Computed values

Within r2SCAN, BaCuP in P-6m2 (600 K) is found to have a lattice thermal conductivity of 2.0 W/m·K, a κ$_{lat}$ without phonon-isotope scattering of 2.1 W/m·K, a phonon thermal conductivity for a grain size of 100 nm of 1.6 W/m·K, a lattice thermal diffusivity α$_L$ of 1.2 mm²/s, a ρc_v of 1.76 MJ/(m³ K) and an anharmonic phonon line width in % of frequency (heat-capacity-weighted average) of 5.9.

P-type transport in BaPt$_2$S$_3$ in P4$_1$2$_1$2 was studied in HSE06 with spin–orbit coupling, where its thermopower at room temperature for a doping level of 1e+18 cm⁻³ equals 520 uV/K, its thermopower at room temperature for a doping level of 1e+19 cm⁻³ equals 324 uV/K, its thermopower at room temperature for a doping level of 1e+20 cm⁻³ equals 151 uV/K and its thermopower at room temperature for a doping level of 1e+21 cm⁻³ equals 75 uV/K.